Calculated properties

unmodified WO3(001) in the monoclinic phase, ordered monolayer of the phosphonic acid C7H9O3P (R-PO(OH)2 → RPO3H* + H*, R = benzyl, H* on a surface anion), 3.69 molecules per square nanometre, with 2 in the computational cell | rev-vdW-DF2 (remark: protons moved, so the layer isn't quite the equation's product) | mean molecule–substrate bond count: 1 per molecule | bond length ⟨r(O_mol–W_surf)⟩: 2.17 Å
rhombohedral LaAlO3 in R-3c, interstitial N, in the growth that favours it most, with chemical potentials relative to the elements of -1.03 eV for N | r2SCAN with HSE06 band edges (remark: a lower state may be missing; not checked against measurements) | formation energy with the Fermi level at midgap: 6.87 eV
amorphous HfO2 on amorphous InGa3Zn2O8, O atom (bonded to 3 Hf at 2.07 to 2.20 Å and 1 In at 2.45 Å; 2.5 Å from the defect's centre; 0.6 Å into the amorphous HfO2 from the interface) at an O vacancy (charge 0; 2.0 Å into the amorphous HfO2 from the interface) in a stack | HSE06 ΔSCF (remark: atoms' shifts narrowly missed their lab check; one small model of the interface; this charge may be bound only by the small cell) | O 1s CLS vs. the same atom with the defect absent: -0.04 eV
otherwise hydrogen-terminated Ge(001) 2x1 surface, reaction CH2CH(CH3)2* → H* + CH2C(CH3)2(g) (β-hydride elimination; the group's β H atom goes to the Ge atom that bore the alkyl) at the two atoms of one dimer (Ge-CH2CH(CH3)2 and Ge-H), surface supercell of 2.56 nm² | transition-state theory on HSE06-D3(BJ)//r2SCAN+rVV10 with a CCSD(T) cluster correction (remark: not checked against measurements) | log10 of the rate coefficient for crossing the barrier, in s⁻¹, at 300 °C: -14.8 | log10 of the rate coefficient for crossing the barrier, in s⁻¹, at 400 °C: -10.5 | log10 of the rate coefficient for crossing the barrier, in s⁻¹, at 500 °C: -7.3
Si(100)-(2×1) with the dangling bond of every dimer atom saturated by one F, surface Si atom (bonded to F and 2 Si, and to C of the adsorbate; 1.3 Å below the adsorbate-free surface's top heavy atom) beside reacted hexafluoroacetylacetone (enol) (inserted into a surface Si-Si bond), at a coverage of 0.85/nm² | PBEsol ΔSCF on r2SCAN+rVV10 geometries (remark: its lab check passed, but had no case like this; other products may be lower) | Si 2p3/2 core-level binding energy (CLBE, from the surface's pre-adsorption vacuum level, aligned to one measured peak): 107.03 eV | Si 2p3/2 binding energy shift relative to the substrate peak: 1.40 eV
gaseous AsMe2(OiPr), name: isopropoxydimethylarsine | binary-encounter-Bethe (BEB) theory on G0W0 levels//ωB97X-D3(BJ) (remark: not checked against measurements) | electron energy at which the ionization cross section peaks: 72 eV
ZrSi2 in Cmcm, C at a vacancy trap on the Zr sublattice, C adjacent to 3 Si and 1 Zr | DFT-r2SCAN (remark: not checked against measurements) | Eb of interstitial C to the vacancy (no ZPE, Eb > 0 for attraction): 1.21 eV | vacancy trapping energy of interstitial carbon with zero-point correction (positive when trapping is favorable): 1.22 eV
zinc-blende GaAs in F-43m, Ga_As-B_Ga associate, charge +1, spin 1/2, about Cs symmetry, nucleus: Ga with 1 B at 2.09 Å and 2 Ga at 2.57 Å, part of the defect and with the most spin | r2SCAN on HSE06 geometries (remark: probably depends on the cell's size) | Voronoi spin population of the atom: 0.210 electrons